Simulation summary

## FeNiRh$_2$ (I$\bar{4}$m2)
r²SCAN results
nearest-neighbour bond length d(Fe–Rh): 2.61 angstrom
nearest-neighbour bond length d(Ni–Rh): 2.61 angstrom

## NaPdPS$_4$ (I4/mcm)
r²SCAN + SOC results
spin splitting of the valence band: 0.00 meV
valence-band spin-splitting constant: 0.00 eV Å
spin splitting of the conduction band: 0.00 meV
linear spin-splitting coefficient of the conduction band: 0.00 eV Å

## C$_{13}$H$_{15}$FN$_2$O$_2$ (C2/c)
HSE results
computed minimum direct band gap: 2.81 eV
computed energy gap including spin-orbit interaction: 2.78 eV

## La$_2$Cu$_3$AgAs$_4$ (P$\bar{4}$m2)
r²SCAN results
shear elastic modulus: 32.9 GPa
Young modulus: 88.2 GPa
Poisson's ratio (μ): 0.34
volumetric mass density: 7.54 g/cc
bulk modulus (K): 92.9 GPa
Ranganathan–Ostoja-Starzewski anisotropy index: 0.51

## CsRb$_3$S$_2$ (P$\bar{4}$m2)
r²SCAN+rVV10 results
DOS effective mass m$_d$* of the conduction band: 0.36 m₀
conduction band effective density of states N$_c$ at 300 K: 5.4e+18 per cm³
CB1–CB2 separation: 0.77 eV
hole effective mass: 3.1 m₀
effective hole mass for density of states calculations: 3.1 m₀
effective valence band density of states (300 K): 1.4e+20 per cm³

## BaDy2S4 (Pnma)
r²SCAN+rVV10 results
principal component of the electric field gradient at the barium site: 3.71 ×10²¹ V/m²
η$_Q$(Ba): 0.77
Ba NQCC (absolute value): 21.2 MHz
highest nuclear quadrupole resonance frequency of barium: 11.6 MHz

## AgPSe (Pnma)
r²SCAN results
shear elastic modulus: 13.4 GPa
Young modulus: 37.0 GPa
Poisson's ratio (μ): 0.38
volumetric mass density: 5.29 g/cc
bulk modulus (K): 51.6 GPa
Ranganathan–Ostoja-Starzewski anisotropy index: 3.7

## BaPdGa$_2$Ge (I4mm)
r²SCAN results
real part of the dielectric function at 633 nm: -2.7
imaginary part of the relative permittivity at 633 nm: 21